gas-phase dissociative ionization e⁻ + NiH(iPr-amd) → NiH + iPr-amd⁺ (rearranged) + 2 e⁻, iPr-amd: N,N'-diisopropylacetamidinato
functional: r2SCAN-D4//ωB97X-D3(BJ)
remark: not checked against measurements
thermodynamic energy threshold E_thr at 0 K: 8.91 eV

gas-phase dissociative electron attachment e⁻ + InF3(SMe2) → InF3⁻ + Me2S
functional: CCSD(T)//ωB97X-D3(BJ)
remark: not checked against measurements
thermodynamic energy threshold E_thr at 0 K: -1.15 eV

gas-phase dissociative electron attachment e⁻ + MoCl(NCMe)2 → Mo(NCMe)2 + Cl⁻, NCMe: acetonitrile
functional: B2GP-PLYP-D3(BJ)//ωB97X-D3(BJ)
remark: not checked against measurements
thermodynamic energy threshold E_thr at 0 K: 1.28 eV

gas-phase ion-pair formation e⁻ + Hf(NHMe)(NMe2)3 → Hf(NHMe)(NMe2)2⁺ + NMe2⁻ + e⁻
functional: B2GP-PLYP-D3(BJ)//ωB97X-D3(BJ)
remark: not checked against measurements
thermodynamic energy threshold E_thr at 0 K: 8.94 eV

gas-phase ion-pair formation e⁻ + GaH2(NMe2) → GaH2⁻ + NMe2⁺ (rearranged) + e⁻
functional: PBE0-D3(BJ)//ωB97X-D3(BJ)
remark: not checked against measurements
thermodynamic energy threshold E_thr at 0 K: 8.06 eV

gas-phase dissociative ionization e⁻ + Pt(CO)3(SMe2) → Pt(CO)2(SMe2)⁺ + CO + 2 e⁻
functional: PBE0-D3(BJ)//ωB97X-D3(BJ)
remark: not checked against measurements
thermodynamic energy threshold E_thr at 0 K: 8.16 eV

gas-phase dissociative electron attachment e⁻ + SbH(NEtMe)2 → SbH(NEtMe)⁻ + NEtMe
functional: CCSD(T)//ωB97X-D3(BJ)
remark: not checked against measurements
thermodynamic energy threshold E_thr at 0 K: 1.04 eV

gas-phase dissociative ionization e⁻ + NbF4(NHtBu) → NbF3(NHtBu) + F⁺ + 2 e⁻
functional: ωB97M-V//ωB97X-D3(BJ)
remark: not checked against measurements
thermodynamic energy threshold E_thr at 0 K: 22.62 eV

gas-phase dissociative electron attachment e⁻ + Ni(OH)(dmamp) → Ni(OH) + dmamp⁻, dmamp: 1-dimethylamino-2-methyl-2-propoxo
functional: B2GP-PLYP-D3(BJ)//ωB97X-D3(BJ)
remark: not checked against measurements; spin-contaminated; an electronic state is unsure
thermodynamic energy threshold E_thr at 0 K: 3.03 eV

gas-phase dissociative ionization e⁻ + SbMe2(OSiMe3) → SbMe(OSiMe3)⁺ + CH3 + 2 e⁻
functional: CCSD(T)//ωB97X-D3(BJ)
remark: not checked against measurements
thermodynamic energy threshold E_thr at 0 K: 9.59 eV

gas-phase dissociative ionization e⁻ + AlCl₂(hmds) → AlCl₂⁺ + hmds + 2 e⁻, hmds: bis(trimethylsilyl)amido
functional: r2SCAN-D4//ωB97X-D3(BJ)
remark: not checked against measurements
thermodynamic energy threshold E_thr at 0 K: 12.52 eV

gas-phase dissociative ionization e⁻ + Ni(OH)(iPr-amd) → Ni(iPr-amd)⁺ + OH + 2 e⁻, iPr-amd: N,N'-diisopropylacetamidinato
functional: PBE0-D3(BJ)//ωB97X-D3(BJ)
remark: not checked against measurements
thermodynamic energy threshold E_thr at 0 K: 9.97 eV

gas-phase electron-impact dissociative ionization OsO₃F₂ + e⁻ → F⁺ + OsO₃F + 2e⁻
functional: CCSD(T)//ωB97X-D3(BJ)
remark: not checked against measurements; some of this molecule's thresholds have a large triples correction
thermodynamic energy threshold E_thr at 0 K: 20.53 eV

gas-phase ion-pair formation e⁻ + Ga(NH2)(NHtBu)2 → Ga(NH2)(NHtBu)⁻ + NHtBu⁺ (rearranged) + e⁻
functional: B2GP-PLYP-D3(BJ)//ωB97X-D3(BJ)
remark: not checked against measurements
thermodynamic energy threshold E_thr at 0 K: 7.03 eV

gas-phase ion-pair formation e⁻ + MgCp(vinyl) → Mg(vinyl)⁺ + Cp⁻ + e⁻
functional: PBE0-D3(BJ)//ωB97X-D3(BJ)
remark: not checked against measurements
thermodynamic energy threshold E_thr at 0 K: 8.54 eV

gas-phase DEA reaction ZrF₄(PH₃) + e⁻ → ZrF₃(PH₃) + F⁻
functional: CCSD(T)//ωB97X-D3(BJ)
remark: not checked against measurements
thermodynamic energy threshold E_thr at 0 K: 3.44 eV

gas-phase dissociative ionization e⁻ + TiF(NMe2) → TiF + NMe2⁺ (rearranged) + 2 e⁻
functional: PBE0-D3(BJ)//ωB97X-D3(BJ)
remark: not checked against measurements
thermodynamic energy threshold E_thr at 0 K: 9.31 eV

gas-phase dissociative ionization e⁻ + NbF5(PMe3) → NbF4(PMe3)⁺ + F + 2 e⁻
functional: r2SCAN-D4//ωB97X-D3(BJ)
remark: not checked against measurements
thermodynamic energy threshold E_thr at 0 K: 11.95 eV

gas-phase dissociative electron attachment e⁻ + BH(iPr)2 → B(iPr)2 + H⁻
functional: ωB97M-V//ωB97X-D3(BJ)
remark: not checked against measurements
thermodynamic energy threshold E_thr at 0 K: 3.71 eV

the gas-phase ion-pair formation e⁻ + SbH2(OSiMe3) → SbH(OSiMe3)⁺ + H⁻ + e⁻
functional: r2SCAN-D4//ωB97X-D3(BJ)
remark: not checked against measurements
thermodynamic energy threshold E_thr at 0 K: 9.50 eV

gas-phase dissociative electron attachment e⁻ + SbMe2(NEt2) → SbMe2 + NEt2⁻
functional: r2SCAN-D4//ωB97X-D3(BJ)
remark: not checked against measurements
thermodynamic energy threshold E_thr at 0 K: 1.32 eV

gas-phase dissociative electron attachment e⁻ + SnMe3(OSiH3) → SnMe2(OSiH3) + CH3⁻
functional: CCSD(T)//ωB97X-D3(BJ)
remark: not checked against measurements
thermodynamic energy threshold E_thr at 0 K: 2.94 eV

the gas-phase dissociative ionization e⁻ + IrCp(CO)(thf) → IrCp(CO)⁺ + THF + 2 e⁻, thf: tetrahydrofuran
functional: r2SCAN-D4//ωB97X-D3(BJ)
remark: not checked against measurements
thermodynamic energy threshold E_thr at 0 K: 8.14 eV

gas-phase dissociative ionization e⁻ + BMe2(Me-amd) → BMe2⁺ + Me-amd + 2 e⁻, Me-amd: N,N'-dimethylacetamidinato
functional: CCSD(T)//ωB97X-D3(BJ)
remark: not checked against measurements
thermodynamic energy threshold E_thr at 0 K: 11.23 eV